First-principles data

| Compound | Symmetry | Case | Theory | Theoretical VBM–CBM gap [eV] |
|---|---|---|---|---|
| (110)-oriented RuIrGeSi surface | P4mm | d_slab = 4.1 Å | AM05 | 0.00 |